Simulation summary

1. WHfSTe3 (P3m1), on the lattice of WMoSTe3: rev-vdW-DF2 average nearest-neighbor distance 2.674 Å, mean Hf-site bond distance (CN = 6) 2.697 Å
2. TiMoN2O2 (C2/m), +1% equibiaxial strain in (010), other strain components zero: PBEsol average nearest-neighbor distance 1.850 Å, minimum first-shell coordination distance d_min of O 1.814 Å, longest O bond length in the first coordination shell 1.938 Å
3. Mo3Al5 (P4/mmm), strained +3% in shear between [110] and [001]: r²SCAN average nearest-neighbor distance 2.687 Å, minimum first-shell coordination distance d_min of Al 2.685 Å, longest Al bond length in the first coordination shell 2.858 Å
4. Tl3AsS3 (R3m), strained +6.75% in shear between [0001] and [11-20]: PBEsol average nearest-neighbor distance 2.576 Å, minimum first-shell coordination distance d_min of S 2.268 Å, longest S bond length in the first coordination shell 2.270 Å
5. SnSi2CGe2 (Imm2), strained +3% in shear between [001] and [100]: PBEsol average nearest-neighbor distance 2.221 Å, minimum first-shell coordination distance d_min of Sn 2.263 Å, longest Sn bond length in the first coordination shell 2.263 Å
6. Cd4SSe2Te (Cm), -3% axial strain along [010] at fixed cross-section: PBE average nearest-neighbor distance 2.620 Å, minimum first-shell coordination distance d_min of Se 2.652 Å, longest Se bond length in the first coordination shell 2.681 Å
7. W2MoC2Si (Amm2), strained +6.75% in shear between [001] and [010]: PBE average nearest-neighbor distance 2.257 Å, minimum first-shell coordination distance d_min of W 2.189 Å, longest W bond length in the first coordination shell 2.222 Å
8. TiSSe, freestanding sheet, in the unit cell of MoSSe: PBEsol average nearest-neighbor distance 2.423 Å, height difference Δz between the highest and lowest atoms 3.218 Å, mean Ti-site bond distance (CN = 6) 2.453 Å